DFT results

crystal	symmetry	method	result
Cs3Ca4F12	Im-3m	r²SCAN	interband ε2 (0.5 eV) 0.81; interband ε2 (0.75 eV) 0.46; interband ε2 (1 eV) 0.15; interband ε2 (1.25 eV) 0.06; interband ε2 (1.5 eV) 0.02; interband ε2 (2 eV) 0.00
Ca3Al4Si2	No. 12	r²SCAN	interband ε2 (0.5 eV) 17; interband ε2 (0.75 eV) 13; interband ε2 (1 eV) 14; interband ε2 (1.25 eV) 9.6; interband ε2 (1.5 eV) 10; interband ε2 (2 eV) 17
KAu3Sn3	No. 59	r²SCAN	interband ε2 (3 eV) 10; interband ε2 (5 eV) 4.5
Ba2In2Ge2As	No. 12	r²SCAN	interband ε2 (0.5 eV) 10; interband ε2 (0.75 eV) 8.7; interband ε2 (1 eV) 11; interband ε2 (1.25 eV) 13; interband ε2 (1.5 eV) 17; interband ε2 (2 eV) 19
Ca2CuIn3	No. 8	r²SCAN	interband ε2 (0.5 eV) 31; interband ε2 (0.75 eV) 35; interband ε2 (1 eV) 30; interband ε2 (1.25 eV) 26; interband ε2 (1.5 eV) 26; interband ε2 (2 eV) 23
Sc2Mg2Hf3	No. 65	r²SCAN	interband ε2 (0.5 eV) 95; interband ε2 (0.75 eV) 66; interband ε2 (1 eV) 51; interband ε2 (1.25 eV) 34; interband ε2 (1.5 eV) 28; interband ε2 (2 eV) 16
LaMgNi4	No. 216	r²SCAN	interband ε2 (0.5 eV) 61; interband ε2 (0.75 eV) 59; interband ε2 (1 eV) 52; interband ε2 (1.25 eV) 30; interband ε2 (1.5 eV) 28; interband ε2 (2 eV) 18
V4W5Mo	No. 12	r²SCAN	interband ε2 (0.5 eV) 65; interband ε2 (0.75 eV) 41; interband ε2 (1 eV) 33; interband ε2 (1.25 eV) 33; interband ε2 (1.5 eV) 31; interband ε2 (2 eV) 25